DFT results

| Formula | Symmetry | Method | Electrons per atom (filled shells, W 5d) | Band centre from the valence band top (filled shells, W 5d) [eV] | Electrons per atom (filled shells, O 2p) | Band centre from the valence band top (filled shells, O 2p) [eV] | Electrons per atom (filled shells, F 2p) | Band centre from the valence band top (filled shells, F 2p) [eV] |
|---|---|---|---|---|---|---|---|---|
| WOF3 | P2_12_12_1 | r2SCAN+U | 3.1 | -5.04 | 4.8 | -4.50 | 5.5 | -4.80 |